When the reaction Ir(EtCp)(cod)* → Ir(cod)* + (EtCp)* on Ir(211) precovered with 7.7 CO per nm² (1.82 nm² cell, cod: 1,5-cyclooctadiene) is calculated with RPBE//rev-vdW-DF2 (remark: the clean surface was searched harder than the layer; DFT didn't follow the whole path; it binds differently on the clean surface), the transition-state destabilisation relative to the clean surface, both energies referenced to the gas (positive = less stable) is 2.65 eV. When the elementary step HCOOH* → HCO* + OH* over Mo(110) in the presence of 2.9 preadsorbed (CH3)3CN species per nm² (supercell area of 1.75 nm²) is calculated with optB88-vdW//rev-vdW-DF2 (remark: the same calculation in rev-vdW-DF2 missed its lab check on clean surfaces' barriers; the clean surface's cell may differ in width), the transition-state destabilisation relative to the clean surface, both energies referenced to the gas (positive = less stable) is 0.48 eV. When the reaction N2O* → N2* + O* on Ru(0001) precovered with 1.9 (Cp) per nm² (1.59 nm² cell) is calculated with rev-vdW-DF2 (remark: this method missed its lab check on clean surfaces' barriers; the clean surface's value is doubtful; the clean surface's cell may differ in width), the transition-state destabilisation relative to the clean surface, both energies referenced to the gas (positive = less stable) is -0.16 eV. When the reaction SiCH3* → CH3* + Si* on Si-terminated TaSi2(10-12) precovered with 11.8 Si per nm² (supercell area of 1.53 nm²) is calculated with rev-vdW-DF2 (remark: this method missed its lab check on clean surfaces' barriers; the barrier may be too high, as the path starts above the reactants' lowest state), the transition-state destabilisation relative to the clean surface, both energies referenced to the gas (positive = less stable) is 0.54 eV.